Computed values

DD-PBE0 on HSE06 geometries run on alpha-GaN, Hᵢ–Nᵢ, charge +1, spin 1/2, about C1 symmetry, nucleus: Ga with 4 N at 1.95 to 1.97 Å, 2.91 Å from the atom with the most spin finished: quadrupole coupling eQVzz/h of ⁶⁹Ga = -3.99 MHz, net spin on the atom (in its Voronoi cell) = 0.002 electrons
DD-PBE0 on HSE06 geometries run on InGaZnO4 (P2/m), Al on Ga's site next to Zn on Ga's site, Ga and Zn ordered in rows, charge 0, spin 1/2, about Cs symmetry, nucleus: Ga with 5 O at 1.88 to 2.19 Å, 4.06 Å from the atom with the most spin, mean of 2 alike finished: quadrupole coupling eQVzz/h of ⁶⁹Ga = 11.7 MHz, net spin on the atom (in its Voronoi cell) = 0.000 electrons